DFT results

Bi2CaCdK2 [P-4m2], keeping the K2CaCdSb2 lattice
functional: DFT (r2SCAN)
⟨d_NN⟩: 3.267 angstrom
average of the 4 shortest interatomic distances from the Bi site: 3.106 angstrom

Al2NP [Pmn21], on the lattice of Ga2NP
functional: DFT (r2SCAN)
⟨d_NN⟩: 2.040 angstrom
mean first-shell distance at the Al site: 2.019 angstrom